* a shorted capacitor of monoclinic (P21/c) ZrO2 (001) between O-ended IrO2(100) electrodes, 8 cation planes thick, clamped to the polar phase's lattice, twofold axis a along the polar phase's long axis, rutile IrO2 strained to fit the film, single domain, at the wider of its two interfaces: r2SCAN+rVV10 (remark: not checked against measurements; an electrode reconstructed; the film reconstructed here) interfacial Zr–Ir contact density (Zr in the film, Ir in the electrode) 13.8 per nm², min. contact length (film Zr to electrode Ir) 2.75 angstrom, interatomic distance averaged over Zr(film)···Ir(electrode) contacts 3.30 angstrom